Calculated properties

| crystal | space group | functional | remark | net spin moment [μ_B/atom] |
|---|---|---|---|---|
| ZrSn$_2$ | Fddd | r2SCAN+rVV10 | - | 0.00 |
| NaTh$_2$N$_3$ | Immm | DFT-PBEsol | - | 0.00 |
| Y$_2$AlSi$_2$ | P4/mbm | DFT (r2SCAN) | - | 0.00 |
| ScTi$_2$Ir$_2$B$_2$ | Cmmm | DFT (r2SCAN) | - | 0.00 |
| Li$_2$TlBi$_3$F$_{16}$ | P2 | DFT (r2SCAN) | - | 0.00 |
| Ba$_3$PtTe$_2$ | Immm | r2SCAN+rVV10 | - | 0.00 |
| Cs$_2$GeBr$_4$ | Cmcm | r2SCAN+rVV10 | - | 0.00 |
| ErTa$_4$C$_5$ | R$\bar{3}$m | DFT (r2SCAN) | 4f moments left out | 0.00 |
| Na$_6$MgCH$_4$Cl$_8$ | F$\bar{4}$3m | DFT (r2SCAN) | - | 0.00 |
| CaCo$_2$PtO$_6$ | Cmmm | DFT (r2SCAN) | - | 0.17 |
| sodium hydrogen difluoride (NaHF$_2$) | Pnnm | DFT (r2SCAN) | - | 0.00 |
| Rb$_3$Ag$_3$P$_2$ | R$\bar{3}$m | DFT (r2SCAN) | - | 0.00 |
| RbAsH$_2$ | Pc | DFT (r2SCAN) | - | 0.00 |
| LiCoTaSe$_4$ | R3m | DFT (r2SCAN) | - | 0.00 |
| RaMgCl$_4$ | I4$_1$/a | r2SCAN+rVV10 | - | 0.00 |
| B2 thorium monoselenide | - | DFT (r2SCAN) | - | 0.00 |